* H-covered Si(001)-(2×1) with rebonded SB step edges, apart from the reacting sites, reaction CH3* + H* → CH4(g) (recombinative desorption) at the two atoms of the upper terrace's last dimer (Ge-CH3 and Ge-H), lateral cell area of 4.73 nm²: transition-state theory on HSE06-D3(BJ)//r2SCAN+rVV10 with a CCSD(T) cluster correction (remark: r2SCAN+rVV10 missed its lab check on barriers) log10 of the rate constant of crossing the barrier in s⁻¹ (400 °C) -5.7, log10 of the rate constant of crossing the barrier in s⁻¹ (600 °C) -1.3, log10 of the rate constant of crossing the barrier in s⁻¹ (800 °C) 1.5, log10 of the rate constant of crossing the barrier in s⁻¹ (1000 °C) 3.4
* reaction cyclo[C(C(C)(CH2))CCC(CH2)CHCH]* → cyclo[C(CC)CCC(CH2)CHCH]* + CH2* on Ru(10-15): r2SCAN+rVV10//rev-vdW-DF2 (remark: not checked against measurements) reaction energy (each species adsorbed separately) 0.23 eV
* freestanding (112)-oriented tetragonal HfO2 (P42/nmc) thin film with a thickness of 8 cation layers, reference cell for hkl: 3.6 × 3.6 × 5.2 Å, adsorbate loading per face: 1 H2O per 36 Å²: r2SCAN+rVV10 (remark: not checked against measurements; it may have no barrier to the lower form; sensitive to the arrangement of H; only metastable) spacing between cation layers 1 and 2 (counted from the face with the higher vacuum level) 1.654 Å, spacing between cation layers 2 and 3 (counted from the face with the higher vacuum level) 1.868 Å, spacing between cation layers 3 and 4 (counted from the face with the higher vacuum level) 1.813 Å, spacing between cation layers 4 and 5 (counted from the face with the higher vacuum level) 1.797 Å, spacing between cation layers 5 and 6 (counted from the face with the higher vacuum level) 1.815 Å, spacing between cation layers 6 and 7 (counted from the face with the higher vacuum level) 1.872 Å
* H_i point defect near the interface of a-Al2O3 on a-InGaZnO4, site in a-Al2O3 at 0.1 Å from interface no. 2, bound to 1 O in the +1 state and to 1 Ga in the -1 state: HSE (remark: one site in one model; the H stays a proton, with its electrons on the stack's own atoms; this method missed its lab check) isotropic Ga-69 hyperfine coupling of the atom with the most spin (charge state 0) 3041.5 MHz
* tetragonal (P42/nmc) HfO2 with Sc on 18.8% of the cation sites and compensating vacancies on 4.69% of the O sites, stress-free, one quasi-random Hf26Sc6O61 cell: DFT-LDA (remark: the same calculation in r2SCAN+rVV10 missed its lab check; the tetragonal cell is distorted, and is tetragonal only on average; nearer to cubic than to tetragonal) mean static permittivity (at fixed strain) 24.5, lowest principal static permittivity (at fixed strain) 22.6, middle principal static permittivity (at fixed strain) 23.7, highest principal static permittivity (at fixed strain) 27.2
* rutile TiO2/SiO2 (100) superlattice, cation planes per layer: 3/1, stress-free, SG P2/m, axes: ideal rutile, single domain, const. strain, T = 0 K: DFT-LDA (remark: the same calculation in r2SCAN+rVV10 missed its lab check; undoped rutile TiO2 comes out much too soft) mean static permittivity 79.7, static permittivity normal to the layers 42.6, static permittivity along a 42.7, static permittivity along b 47.8, static permittivity along c 148
* a-InGaZnO4 at a low density of 5.53 g/cm³, O atom (bonded to 2 In and 2 Zn; 3.59 Å from the defect) at an O vacancy (charge 0; the missing O was bonded to 3 In and 1 Zn; nearest metals In at 1.7 Å, Zn at 2.0 Å, In at 2.5 Å, In at 2.9 Å and In at 2.9 Å): LAK on r2SCAN geometries (remark: such values missed their lab check; a learned potential made the glass) quadrupole coupling C_Q of ¹⁷O 2.02 MHz
* α-cristobalite SiO2(101) terminated by 4.9 non-geminal single silanol groups per nm², reaction O-VOCl2* + H2O → O-VOCl(OH)* + HCl (co-reactant's ligand exchange; following O-H* + VOCl3 → O-VOCl2* + HCl; the grafted V is bonded to one O of the surface), lateral cell area of 1.63 nm²: r2SCAN+rVV10 (remark: not checked against measurements) adsorption energy before reaction (negative if bound) -0.71 eV, reaction energy (from the separated reactants to the separated products) 0.20 eV, reaction energy (from the separated reactants to the separated products, at the best site found) 0.03 eV, reaction energy (from the separated reactants to the adsorbed products, before desorption) -0.30 eV, desorption energy of the gaseous product 0.50 eV
* N dangling bond (backed by two Si) near the interface of nitrided SiO2 on Si0.75Ge0.25(110) strained to Si, 0.3 Å into the amorphous SiO2 from interface 2, total charge +1, reaction: N-H → bare N + H in a nearby bond: r²SCAN (remark: one path at one site in one model; the atom ends bonded to another, not bare; the bonds that change differ from those named; a carrier stays in the bands, so the reacting atoms have another charge; not checked against measurements) reverse barrier 2.33 eV, reaction energy (final less initial state) 0.71 eV
* gaseous TaO2I, name: iododioxotantalum: ωB97M-V//ωB97X-D3(BJ) change in the cation's energy on relaxing from the neutral's geometry -0.37 eV, change in the anion's energy on relaxing from the neutral's geometry -0.19 eV
* bare Cu(111) surface, surface Cu atom (bonded to 9 Cu, and to Si of the adsorbate; level with the adsorbate-free surface's top heavy atom; Cu-Cu 2.47 to 2.57 Å, Cu-adsorbate Si 2.27 Å) beside reacted SiHCl3 (split into Cl2HSi (on Cu) and Cl (on Cu)), adsorbed at a surface density of 1.14 × 10¹⁴ per cm²: r2SCAN on r2SCAN+rVV10 geometries (remark: other products may be lower) Bader charge of Cu (ground state) -0.13 e, Bader charge of Cu (with the core hole, counting its charge) 0.40 e
* AlClI* → AlI* + Cl* on Al/Sc-terminated Al3Sc(111): harmonic transition-state theory on r2SCAN+rVV10//rev-vdW-DF2 (remark: the same calculation in rev-vdW-DF2 missed its lab check on barriers) log10 of the forward rate constant in s⁻¹ (200 °C) 10.1, log10 of the forward rate constant in s⁻¹ (300 °C) 10.5, log10 of the forward rate constant in s⁻¹ (400 °C) 10.8, log10 of the backward rate constant in s⁻¹ (300 °C, per site at unit coverages) 9.5
* Hf(OMe)4 adsorbed on amorphous Al2O3 with 7.2 OH per nm², associative (non-dissociative) adsorption at 0.90 nm⁻²: r2SCAN+rVV10 (remark: partly dissociated, with a bond stretched by over 18%; one small patch, and a learned potential made the glass; the surface is metastable, as it has a lower form; a bond of the surface opens) net Bader charge on the adsorbate -0.21 e, vacuum level shift on adsorption -0.35 eV
* bare (100) face of TiN, reaction Si2Cl6 → SiCl3* + SiCl3*, 1.16 nm² periodic slab, gas held at 10 Pa: transition-state theory on r2SCAN+rVV10 (remark: this method missed its lab check on sticking probabilities; the adsorbed molecule has a nearly broken bond; the product can fall back, so it assumes a further step that takes 1 s; with estimated vibrations) log10 of the net rate per site in s⁻¹, ignoring competing reactions (150 °C) 1.0, log10 of the net rate per site in s⁻¹, ignoring competing reactions (250 °C) 0.8, log10 of the net rate per site in s⁻¹, ignoring competing reactions (350 °C) 0.6, log10 of the net rate per site in s⁻¹, ignoring competing reactions (450 °C) 0.5
* MgO, Au_Mg center: r²SCAN distance from the Au atom to its nearest neighbour, O (charge +3) 2.02 Å, displacement of the Au atom from the lattice site (charge +3) 0.00 Å
* the reaction CH3CCH* → CH3CC* + H* on Si-terminated NbSi2(10-12): rev-vdW-DF2 (remark: not checked against measurements) reaction energy (each species adsorbed separately) -0.16 eV
* dissociation of adsorbed Al(CH3CH(CH2)CH3)(Cp) into adsorbed Al(CH3CH(CH2)CH3) and adsorbed Cp on the Al/Ni-terminated NiAl(110) surface: harmonic transition-state theory on RPBE//rev-vdW-DF2 (remark: the saddle is mainly another motion than the bond's breaking) log10 of the forward rate constant in s⁻¹ (200 °C) 7.2, log10 of the forward rate constant in s⁻¹ (300 °C) 8.0, log10 of the forward rate constant in s⁻¹ (400 °C) 8.6, log10 of the backward rate constant in s⁻¹ (300 °C, per site at unit coverages) 9.1
* Ni(CH2CHCH2)* → Ni(CH2CHCH)* + H* on Ni/Si-terminated NiSi(111): harmonic transition-state theory on rev-vdW-DF2 (remark: this method missed its lab check on barriers; the barrier may be too low, as DFT didn't follow the whole path) log10 of the forward rate constant in s⁻¹ (200 °C) 1.3, log10 of the forward rate constant in s⁻¹ (300 °C) 3.3, log10 of the forward rate constant in s⁻¹ (400 °C) 4.8, log10 of the backward rate constant in s⁻¹ (300 °C, per site at unit coverages) 1.6
* bare Si(100), with buckled dimers (p(2×2)), surface Si atom (bonded to H and 3 Si, and to Al of the adsorbate; 0.6 Å below the adsorbate-free surface's top heavy atom) beside reacted AlHMe2 (split into CH4Al (on Si) and CH3 (on Si)), coverage 0.85 per nm²: r2SCAN ΔSCF on r2SCAN+rVV10 geometries (remark: its lab check passed, but had no case like this; other products may be lower) core-level Si 2p3/2 binding energy (from the vacuum level of the adsorbate-free surface, calibrated to one measured line) 104.59 eV, core-level Si 2p3/2 binding-energy shift (relative to the substrate's own line) 0.34 eV, initial-state part of the Si 2p3/2 shift (relative to the substrate's own line) 0.21 eV, final-state (screening) part of the Si 2p3/2 shift (relative to the substrate's own line) 0.13 eV
* amorphous multicomponent oxide with In, Ga and Zn cations in a mole ratio of 3:1:1, In atom (bonded to 5 O; 3.11 Å from the defect) at interstitial H (charge +1; as a hydroxyl; nearest metals Zn at 2.4 Å, In at 2.6 Å, Ga at 2.7 Å, In at 3.1 Å and In at 3.1 Å): LAK on r2SCAN geometries (remark: such values missed their lab check, which had only other elements; a learned potential made the glass) quadrupole coupling C_Q of ¹¹⁵In 279 MHz
* [In(C2F3O2)(H2O)5]²⁺ dissolved in water, octahedral, singlet, ligand bound by 1 carboxyl O; ligand, in any protonation state: trifluoroacetate: ωB97M-V/SMD//B3LYP-D4 with 12 explicit outer waters total intrinsic atomic orbital charge on the outer waters 0.79 e
* bond scission of adsorbed MoO(OH)I2 that gives MoO2I2* and H* on molybdenum (110): rev-vdW-DF2 O-H distance in the transition state (breaking bond) 1.21 Å, magnitude of the transition state's imaginary frequency (rigid slab) 1293 cm-1, net Bader charge on the adsorbate in the transition state -2.03 e, zero-point correction to the forward barrier -0.17 eV
* Sr2Pb3 (P4/mbm), r2SCAN structure: GGA-PBEsol product ρλ of resistivity and mean free path (constant mean free path, along a) 21.5 ×10⁻¹⁶ Ω m², product ρλ of resistivity and mean free path (constant mean free path, along c) 22.2 ×10⁻¹⁶ Ω m², product ρλ of resistivity and mean free path (constant mean free path, from the conductivity's mean over directions) 21.7 ×10⁻¹⁶ Ω m²
* InGaZnO4 (R3m) with Nb on 6.25% of the Zn sites (7.7×10²⁰ cm⁻³), crystal with Ga and Zn in separate layers, periodic array of neutral dopants, at the undoped r2SCAN lattice, no spin-orbit coupling: TASK on r2SCAN geometries (remark: not checked against measurements; dopant states pin the Fermi level, so the carrier count is an estimate) Fermi level above the conduction band edge (undoped host with as many electrons in rigid bands) 1.033 eV, density of states at the Fermi level (undoped host with as many electrons in rigid bands) 1.7e+21 per eV per cm³
* V_O–S complex near the a-SiO2/a-InGaZnO4 interface, 0.8 Å into the a-InGaZnO4 from interface 1: HSE (remark: one site in one model; this method missed its lab check) isotropic S-33 hyperfine coupling of the atom with the most spin (charge state +1) 44.2 MHz
* amorphous gallium-zinc oxide (2:1 Ga:Zn), O atom (bonded to 2 Ga and 1 Zn at 1.84 to 1.97 Å), quenched sample no. 2, free of defects: HSE06 on r2SCAN geometries (remark: such values missed their lab check; a learned potential made the glass) quadrupole coupling C_Q of ¹⁷O 5.44 MHz
* NbB2 (P6/mmm, hexagonal), Cu diffusion by exchange with a vacancy, substitutional on the Nb site, paired with V_Nb: r²SCAN (remark: not checked against measurements; the ideal crystal is unstable in this method) solute-vacancy binding energy (positive if they attract) 0.15 eV
* gas-phase protolysis Rh(acac)(cod) + HCl → Rh(cod)Cl + Hacac, Hacac: acetylacetone (enol), acac: acetylacetonate, cod: 1,5-cyclooctadiene: PBE0-D3(BJ)//ωB97X-D3(BJ) (remark: the same calculation in ωB97M-V missed its lab check on transition metals' reaction enthalpies) reaction enthalpy at 298 K 38.5 kJ/mol
* Rh (Fm-3m, cubic), (11 -1 1) face, non-reconstructed, misoriented from the (100) plane: RPBE on rescaled PBEsol geometries (remark: not checked against measurements) work function 4.80 eV
* product complex of the gas-phase reaction SiCl(CH3)3 + Si(OH)3(Si(OH)3) → Si(CH3)3(Si(OH)3) + SiCl(OH)3, singlet; second reactant: a molecular model of an oxygen vacancy, which is an Si-Si bond; surface modeled: silica: ωB97M-V//ωB97X-D3(BJ) (remark: not checked against measurements) enthalpy at 298 K relative to the separated reactants -38.8 kJ/mol
* conversion of Si(CH3)3(OSiF3) and HF to Si(OH)(CH3)3 and SiF4 in an aqueous medium, un-ionized molecules at 1 M in pure water, without explicit solvation: DLPNO-CCSD(T)/CBS//B3LYP-D4 plus ωB97M-V/SMD solvation (remark: checked against only a few measurements; the continuum hydrates HF too weakly) Gibbs energy of reaction at 25 °C -1.7 kJ/mol
* parallel bilayer of SnS2 on H-MoTe2 in AbA BcA stacking, stacking sequence read from the bottom up, capital letters denote anions, lattice-matched by strain: rev-vdW-DF2 (remark: not checked against measurements) valence band maximum relative to the vacuum above -5.510 eV, conduction band minimum relative to the vacuum above -5.261 eV